crystal; system; theory; remark; dissociation energy at 0 K [eV]
gas-phase dissociation ClO2F⁻ (much stretched) → ClO2⁻ + F; -; ωB97M-V//ωB97X-D3(BJ); not checked against measurements; 2.31
gas-phase dissociation TeMe(SH)⁻ → Te(SH) + CH3⁻; -; ωB97M-V//ωB97X-D3(BJ); not checked against measurements; 2.93
CH2I⁻(g) → CHI⁻(g) + H(g); -; ωB97M-V//ωB97X-D3(BJ); not checked against measurements; 3.85
gas-phase dissociation iPrCpH⁺ → C7H9 (SMILES C[CH]C1=CC=CC1) + CH3⁺; parent molecule: 1-isopropylcyclopentadiene; ωB97M-V//ωB97X-D3(BJ); not checked against measurements; 4.87
the gas-phase dissociation InEt2Cl⁺ → InEtCl⁺ + C2H5; -; ωB97M-V//ωB97X-D3(BJ); not checked against measurements; 0.90
gas-phase dissociation [(MgBr2)2]⁺ → MgBr2⁺ + MgBr2; -; ωB97M-V//ωB97X-D3(BJ); not checked against measurements; 2.37
gas-phase dissociation TaF4(OSiMe3)⁻ → TaF4 + OSiMe3⁻; -; ωB97M-V//ωB97X-D3(BJ); not checked against measurements; 3.35
gas-phase dissociation Si(NEt2)(OMe)2⁺ → Si(NEt2)(OMe) + OCH3⁺ (rearranged); -; ωB97M-V//ωB97X-D3(BJ); not checked against measurements; 4.37